First-principles data

| Compound | Space group | System | Theory | Energy relative to the unstrained cell [meV/atom] | Uniaxial stress, positive in tension [GPa] |
|---|---|---|---|---|---|
| orthorhombic W3MoC4 | Imm2 | +1.5% uniaxial strain along [100] | MACE-MPA-0 (machine-learned potential) | 4.220 | 8.693 |